DFT results

At the hybrid DFT (HSE06) level, the (100) surface of PdTl2Br2Cl4 (I4/mmm) (6.9 Å film) shows a theoretical minimum direct energy gap of 2.018 eV.
According to DFT (r2SCAN), Ir substituting for Co (site 2 of 4) in Mg3HfCo8 (P3m1) (1 in 24) has a N(E) within ~0.4 eV of EF of 0.823 states/eV per atom, a spin polarization near the Fermi level of -53.99 %, a net magnetic moment of the simulation cell (spin only) of 33.31 μ_B and a largest on-site spin moment of 1.767 μ_B.
According to HISS, a neutral Se vacancy (V_Se) (site 1 of 5) in a sheet of Hf2TaSSe5 (27-atom cell) has an E_vac − EF of 4.94 eV.
At the r2SCAN+D3(BJ) level, SnWMoSeS5 (Cm) shows a volumetric mass density of 5.836 g/cc, an average nearest-neighbor distance ⟨dNN⟩ of 2.448 Å, a lattice parameter a of 15.94 Å, a b of 3.316 Å, a unit-cell parameter c of 7.264 Å and a lattice angle β of the conventional cell of 109.1 °.
At the DFT (r2SCAN) level, the (11-20) surface of PtAg2Cu4 (R3m) (6.8 Å film) shows an E_vac − EF of 4.35 eV.
According to DFT (PBEsol), a neutral O vacancy (V_O) (next to 1 Nb and 1 Ta) in Sr2TaNbO6 (strontium tantalum niobium oxide) (P4/mmm) (30-atom cell, from the pure elements) has a defect formation enthalpy ΔHf of 6.10 eV.
According to hybrid DFT (HSE06), a neutral O vacancy (V_O) (site 3 of 3) in K6Fe2O5 (potassium iron oxide) (Cm) (26-atom cell) has an average displacement of first-nearest-neighbor atoms away from the defect site of 0.559 Å and a maximum host-atom displacement of 0.561 Å.
At the SOGGA level, neutral antisite Nb on the Ca sublattice (Nb_Ca) in Ca2CrNbO6 (calcium chromium niobium oxide) (P2_1/c) (40-atom cell) (remark: not the ground state; doubtful: the moment doesn't fit the electron count, so bands are partly filled on this k-mesh) shows a theoretical width of the largest electronic gap close to EF of 0.328 eV and a theoretical HOMO-LUMO gap of 0.000 eV.